Simulation summary

At the r2SCAN on r2SCAN+rVV10 geometries level, 2H-stacked MoTe2 (P63/mmc) in which arsenic substitutes for 1% of the tellurium atoms (impurity density 2.6×10²⁰ cm⁻³) (layered crystal in bulk form, neutral dopant superlattice, r2SCAN+rVV10 cell parameters of the undoped host, SOC excluded) (remark: not checked against measurements) shows a proportion of the CBM wavefunction residing on As of 0.1 % and a minority-minus-majority spin splitting of the conduction band minimum (CBM) of 0.001 eV.